Computed values

Cd grain-boundary diffusion in fcc Cu along the Σ5 (310)[001] symmetric tilt boundary by r²SCAN (remark: this method missed its lab check) => migration barrier of the pair of substitutional Cd and a vacancy on Cu sites (along [1-30]) 1.51 eV, migration barrier of the Cd interstitial or interstitialcy (along [1-30]) 1.47 eV